tetragonal MnPt2Ag intermetallic [P4/mmm], point defect Ag_Mn×, relative to the pure elements, supercell of 32 atoms; MACE-MPA-0 (machine-learned potential); energy of formation 1.1 eV
tetragonal RuIr3 intermetallic [P4/mmm], point defect V_Ru×, 32-atom simulation cell, Ir-rich chemical potentials; r²SCAN+rVV10; energy of formation 2.5 eV
tetragonal TiRu3Al2 intermetallic [P4/mmm], point defect Ti_Al×, relative to the pure elements, supercell of 24 atoms; SevenNet-0 (machine-learned potential); energy of formation -0.6 eV
orthorhombic InGa3AsSb3 [Pmm2], point defect V_Ga× (site 2 of 3), relative to the pure elements, supercell of 32 atoms; SOGGA11 (remark: doubtful: it includes the strain energy of another functional's geometry); energy of formation 1.4 eV
tetragonal TlIO4 [I41/a], point defect V_O×, relative to the pure elements, supercell of 24 atoms; DFT (LDA) (remark: doubtful: it includes the strain energy of another functional's geometry); energy of formation 0.0 eV
orthorhombic NiCN2 [Cmcm], point defect C_N×, relative to the pure elements, supercell of 32 atoms; DFT (PBEsol); energy of formation 1.6 eV
cubic HfPdZn2 intermetallic [F-43m], point defect V_Zn× (next to 4 Hf and 4 Zn), relative to the pure elements, supercell of 32 atoms; LAK (remark: doubtful: it includes the strain energy of another functional's geometry); energy of formation 0.3 eV
Ti2Ru [P4/mmm], neutral Ti vacancy (14-fold site), 24-atom cell, Ti-rich; DFT (PBEsol); energy of formation 2.6 eV
hexagonal SnGe2C [P-6m2], point defect V_C×, relative to the pure elements, supercell of 32 atoms; rVV10 (remark: doubtful: it includes the strain energy of another functional's geometry); energy of formation -1.4 eV
BaAu2Ga2 [P4/nmm], neutral Ga vacancy (5-fold site), 40-atom cell, from the pure elements; SevenNet-l3i5 (machine-learned potential); energy of formation 0.8 eV
SbBrCl3 [P1], neutral Cl-on-Br antisite (site 1 of 2), 30-atom cell, from the pure elements; HSE06+D3(BJ) (remark: doubtful: it includes the strain energy of another functional's geometry); energy of formation -0.2 eV
orthorhombic SrHgSn intermetallic [Cmc21], point defect V_Hg×, relative to the pure elements, supercell of 24 atoms; DFT (PBEsol); energy of formation 1.3 eV
monoclinic TaPtTe5 (tantalum platinum telluride) [P21/m], point defect V_Ta×, relative to the pure elements, supercell of 28 atoms; r²SCAN+D3(BJ); energy of formation 3.3 eV
trigonal CsPbIrH6 (cesium lead iridium hydride) [P3m1], point defect V_Cs×, relative to the pure elements, supercell of 72 atoms; DFT (LDA) (remark: doubtful: it includes the strain energy of another functional's geometry); energy of formation 3.2 eV
trigonal Y2HfP3 (yttrium hafnium phosphide) [P-3m1], point defect He_i×, relative to the pure elements, supercell of 24 atoms; AM05 (remark: doubtful: it includes the strain energy of another functional's geometry); energy of formation 2.2 eV
tetragonal GaAl3P2As2 [P-4m2], point defect V_Al× (next to 2 As and 2 P), relative to the pure elements, supercell of 32 atoms; DFT (PBEsol); energy of formation 4.3 eV
Y2Pt4NiAl3 [P-4m2], neutral Pt vacancy (site 3 of 3), 30-atom cell, from the pure elements; vdW-DF2 (remark: doubtful: it includes the strain energy of another functional's geometry); energy of formation 1.6 eV
rhombohedral Cd3Zn4Se7 (cadmium zinc selenide) [R3], point defect V_Zn× (site 2 of 2), relative to the pure elements, supercell of 42 atoms; TM (remark: doubtful: it includes the strain energy of another functional's geometry); energy of formation 3.0 eV
trigonal Pd2Au3In3 intermetallic [P31m], point defect Pd_In×, relative to the pure elements, supercell of 24 atoms; optB88-vdW (remark: doubtful: it includes the strain energy of another functional's geometry); energy of formation 0.3 eV
rhombohedral Ba2IrCu intermetallic [R3m], point defect Cu_Ir×, relative to the pure elements, supercell of 28 atoms; PET-OMat-S (machine-learned potential); energy of formation 0.2 eV
hexagonal Sc6ZnSb2 (scandium zinc antimonide) [P-62m], point defect Zn_Sb×, relative to the pure elements, supercell of 27 atoms; DFT (r2SCAN); energy of formation 2.4 eV
V4InAlC2 [P-6m2], neutral C vacancy, 32-atom cell, from the pure elements; MACE-MPA-0 (machine-learned potential); energy of formation 2.7 eV
cubic V6CrGe (vanadium chromium germanide) [Pm-3], point defect Ge_Cr×, relative to the pure elements, supercell of 32 atoms; r²SCAN+rVV10; energy of formation -2.1 eV
trigonal Ti3FeAl3Si2 (titanium iron aluminum silicide) [P31m], point defect Fe_Ti×, relative to the pure elements, supercell of 27 atoms; DFT (r2SCAN); energy of formation 1.9 eV